## rhombohedral Na2Li2CaBi2 [R-3m], (11-20) facet, film 7.4 angstroms in thickness
DFT (PBEsol) results
IP: 3.84 eV